First-principles data

Within HSE06, a substitutional gold impurity in cubic diamond (C) (charge -1, spin 1, about C3v symmetry, nucleus: C with 4 C at 1.50 to 1.57 Å, 2.57 Å from the atom with the most spin, mean of 6 alike) is found to have an isotropic ¹³C hyperfine coupling a of -6.40 MHz, an axial ¹³C hyperfine coupling b (A∥ = a + 2b) of -0.49 MHz, a net spin on the atom (in its Voronoi cell) of 0.008 electrons, a net s spin on the atom (in its PAW sphere) of -0.002 electrons and a net p spin on the atom (in its PAW sphere) of -0.009 electrons.

Within HSE06, a ruthenium interstitial defect in 4H-SiC (4H polytype, charge -1, spin 1/2, about C1 symmetry, nucleus: C with 4 Si at 1.85 to 1.89 Å, 4.7 Å from the atom with the most spin) is found to have an isotropic ¹³C hyperfine coupling a of 22.3 MHz, an axial ¹³C hyperfine coupling b (A∥ = a + 2b) of 1.99 MHz, a net spin on the atom (in its Voronoi cell) of 0.020 electrons, a net s spin on the atom (in its PAW sphere) of 0.003 electrons and a net p spin on the atom (in its PAW sphere) of 0.010 electrons.